Task: estimate the HSE06@PBE result for the (001) surface plane of niningerite (MgS) (10.4 Å film).
Answer: E_vac − E_VBM 6.27 eV

Q: What does SCAN give for Te_S in a sheet of B6C3SeS2 (1 in 6) (remark: doubtful)?
A: The E_vac − E_VBM is 4.50 eV.